α-AlF₃(011̄2) at the pentacoordinated surface site, reaction Al(hfac)3* → Al vacancy + Al(hfac)3(g) at a top Al atom (originally bonded to 5 F), 1.92 nm² surface cell by ωB97M-V//r2SCAN+rVV10 (remark: not checked against measurements; a state may be metastable) → desorption energy of the volatile etch product 3.27 eV
(1̄11) face of β-ZrF₄, reaction Zr(NMe2)* + 3 F* → Zr vacancy + ZrF3(NMe2)(g) at a top Zr atom (originally bonded to 6 F), 1.80 nm² surface cell by r2SCAN+rVV10 (remark: not checked against measurements) → desorption energy of the volatile etch product 3.08 eV
(0001) surface of fluorinated α-Al₂O₃, 15.3 F atoms/nm², reaction Al(acac)3* → Al vacancy + Al(acac)3(g) at a top Al atom (originally bonded to 3 O and 3 F), 1.37 nm² surface cell by RPBE//r2SCAN+rVV10 (remark: not checked against measurements; a state may be metastable) → desorption energy of the volatile etch product -0.73 eV
HfF₄(100) carrying one additional HfF₄ formula unit, reaction Hf(Me2amd)* + 3 F* → HfF3(Me2amd)(g) (Me2amd = N,N'-dimethylacetamidinate) at the added Hf atom (originally bonded to 6 F), 1.52 nm² surface cell by rev-vdW-DF2//r2SCAN+rVV10 (remark: not checked against measurements) → desorption energy of the volatile etch product 2.13 eV
chlorinated (1̄11) facet of m-HfO₂ carrying 9.2 Cl per square nanometre, reaction Hf(OCH3)3* + Cl* → Hf vacancy + HfCl(OCH3)3(g) at a top Hf atom (originally bonded to 4 O and 3 Cl), 1.31 nm² surface cell by rev-vdW-DF2//r2SCAN+rVV10 (remark: not checked against measurements; includes the strain of a crowded layer; may include a rearrangement of the surface) → desorption energy of the volatile etch product 2.70 eV
fluorinated monoclinic ZrO2(-111), with 18.0 F per nm², reaction Zr(acac)4* → Zr vacancy + Zr(acac)4(g) at a top Zr atom (originally bonded to already come out onto the surface, 6.4 Å from its site, and has 6 F), in a rebuilt form of the surface, 1.33 nm² cell by RPBE//r2SCAN+rVV10 (remark: not checked against measurements; a state may be metastable; crowded by its periodic images; includes a rearrangement of the surface; the surface has many rebuilt forms, and lower ones may exist; the surface is metastable, as it has a lower form) → desorption energy of the volatile etch product -0.85 eV
(011̄2) surface of InF₃, reaction In(C2H5)3* → In vacancy + In(C2H5)3(g) at a top In atom (originally bonded to 6 F), 1.17 nm² surface cell by rev-vdW-DF2//r2SCAN+rVV10 (remark: not checked against measurements; a ligand is more a radical than an anion; a state may be metastable; electrons also move or pair; its electronic state is in doubt) → desorption energy of the volatile etch product 1.03 eV
fluorinated rutile SnO2(110), with 9.3 F per nm², reaction Sn* + 4 F* → Sn vacancy + SnF4(g) at a top Sn atom (originally bonded to 5 O and 1 F), 1.29 nm² cell by rev-vdW-DF2//r2SCAN+rVV10 (remark: not checked against measurements; sensitive to the slab's thickness) → desorption energy of the volatile etch product 4.69 eV
fivefold-coordinated site on GaF₃(011̄2), reaction Ga(NMe2)2* + F* → Ga vacancy + GaF(NMe2)2(g) at a top Ga atom (originally bonded to 5 F), 2.01 nm² surface cell by HSE06-D3(BJ)//r2SCAN+rVV10 (remark: not checked against measurements; a state may be metastable) → desorption energy of the volatile etch product 4.13 eV
ZnO(101̄0) (wurtzite, P6_3mc, bare surface), reaction ZnCl2(NH3)2* + 2 H* (on O) → Zn vacancy holding 2 H + ZnCl2(NH3)2(g) at a top Zn atom (originally bonded to 3 O), 1.34 nm² surface cell by rev-vdW-DF2//r2SCAN+rVV10 (remark: not checked against measurements; a state may be metastable) → desorption energy of the volatile etch product 3.31 eV
(100) surface of HfF₄, reaction Hf(Me2amd)2* + 2 F* → Hf vacancy + HfF2(Me2amd)2(g) (Me2amd = N,N'-dimethylacetamidinate) at a top Hf atom (originally bonded to 6 F), 1.52 nm² surface cell by rev-vdW-DF2//r2SCAN+rVV10 (remark: not checked against measurements; a state may be metastable) → desorption energy of the volatile etch product 3.31 eV
fluorinated β-Ga₂O₃(010) with 11.6 F/nm², reaction Ga(TMEDA)* + 3 F* → Ga vacancy + GaF3(TMEDA)(g) (TMEDA = tetramethylethylenediamine) at a top Ga atom (originally bonded to 3 F and 2 O), 1.37 nm² surface cell by RPBE//r2SCAN+rVV10 (remark: not checked against measurements; the surface is metastable, as it has a lower form) → desorption energy of the volatile etch product 1.17 eV
NiCl₂(101̄4) carrying one additional NiCl₂ formula unit, reaction Ni(PMe3)* + 2 Cl* → NiCl2(PMe3)(g) at the added Ni atom (originally bonded to 4 Cl), 1.44 nm² surface cell by rev-vdW-DF2//r2SCAN+rVV10 (remark: not checked against measurements; a structure isn't fully relaxed; another spin state is close in energy) → desorption energy of the volatile etch product 1.29 eV
MgCl2(10-14), reaction Mg(OiPr)* + Cl* → Mg vacancy + MgCl(OiPr)(g) at a top Mg atom (originally bonded to 5 Cl), 1.56 nm² cell by ωB97M-V//r2SCAN+rVV10 (remark: not checked against measurements) → desorption energy of the volatile etch product 3.95 eV